First-principles data

1. 2H-YCuO2 (P63/mmc), (11-20) surface, 3.5 Å film: HISS VBM depth below vacuum 6.26 eV
2. monoclinic Sr4O3F2 (C2/m), (110) surface plane, 10.2 Å film: DFT (LDA) VBM depth below vacuum 3.97 eV